Calculated properties

crystal & space group & case & functional & remark & result \\
\hline
ordered Hg0.5Zn0.5S & Pmn21, #31 & point defect S_Zn & HSE06 & - & transition level above valence band (+1/0) 0.47 eV; transition level below conduction band (+1/0) 1.03 eV; transition level above valence band (0/-2) 1.29 eV; transition level below conduction band (0/-2) 0.21 eV \\
CdRb2CsH5 & I4/mcm, #140 & point defect Cs_i & r2SCAN with HSE06 band edges & - & zero phonon line (hole capture at charge 0) 3.26 eV; relaxation energy (hole capture at charge 0) 0.39 eV; mean phonon energy (hole capture at charge 0) 88 meV; classical barrier to nonradiative capture (hole capture at charge 0) 5.34 eV; emission peak if radiative (hole capture at charge 0) 2.87 eV; emission width at 300 K (hole capture at charge 0) 0.45 eV \\
Ta2Sm2O7Cl2 & C2/m, #12 & (001) slab, O termination above SmO2 & r2SCAN & - & outer atoms move out from slab middle (O) 0.16 Å \\
hafnia & Pca21, #29 & interstitial La (La_i) diffusion, polar orthorhombic, charge state +3 & r2SCAN & In r2SCAN a form with the displaced host atom further from the guest, or the host further rearranged, lies up to 0.3 eV below the lowest compact form; The r2SCAN search in 96 sites also met a path whose top is at only about 2.9 eV & migration barrier (along [0 0 1]) 3.14 eV; upper bound on the migration barrier (within the (0 1 0) plane) 3.35 eV; upper bound on the migration barrier (in all three dimensions) 4.03 eV \\
Tb3WO9B & P63, #173 & point defect H_i, at the allowed chemical potentials that minimize its formation energy & r2SCAN with HSE06 band edges & - & formation energy with Fermi level in mid gap 0.20 eV \\
La1.5Gd0.5O3 & P-3m1 & random alloy & r2SCAN & - & mixing energy 9.5 meV/atom; interaction parameter 0.127 eV per shared site; density 7.01 g/cm³; volume above Vegard's law 0.2 % \\
Sn3Zr5N & P63/mcm, #193 & (10-11) slab, Zr termination above N & r2SCAN & - & work function 3.4 eV \\
Sr6YAlB6O18 & R-3, #148 & point defect Si_Al & r2SCAN with HSE06 band edges & - & transition level above valence band (+1/-1) 5.38 eV; transition level below conduction band (+1/-1) 1.44 eV \\
UPt4Au & F-43m & (100) surface, ending in half a plane of Au over 2 Pt & r2SCAN & - & surface energy 1.8 J/m2 \\
FeMgSi2O6 & C2/c, #15 & (001) slab, O termination above O, O and Si, from the bulk band edges & HSE06 & - & electron affinity 1.9 eV \\
ordered Mg0.5Cd0.5Te & P-4m2, #115 & point defect Mg_Cd, at the allowed chemical potentials that minimize its formation energy & r2SCAN+rVV10 with HSE06 band edges & - & formation energy with Fermi level at valence band top (charge +2) 0.83 eV; formation energy with Fermi level at valence band top (charge 0) -0.01 eV \\
C10H12Br4N2Pb & C2/m & (010) surface, ending in 2 H over 2 C, C2H2, 2 C and N2H2Br2, from the bulk band edges & HSE06 & - & electron affinity 3.0 eV \\
zinc dicyanamide & Pnma, #62 & - & r2SCAN+rVV10 & - & layer thickness between outermost nuclei 4.14 Å; layer spacing in the crystal 2.83 Å; shortest contact between layers 3.05 Å \\
alpha-titanium monoxide & - & (010) slab, TiO termination above TiO & r2SCAN & - & outer atoms move out from slab middle (Ti) -0.09 Å \\
AuRh4Mg5 & P4/mmm, #123 & (101) slab, a half layer of MgAu termination above MgRh & r2SCAN & - & tensile surface stress averaged over directions 1.5 N/m \\
lanthana & - & interstitial Au (Au_i) diffusion, hexagonal, charge state -1 & RPA+ on HSE06's orbitals & In r2SCAN a form with the displaced host atom further from the guest, or the host further rearranged, lies up to 0.2 eV below the lowest compact form; this method missed its lab check & migration barrier (within the (0 0 1) plane) 0.96 eV \\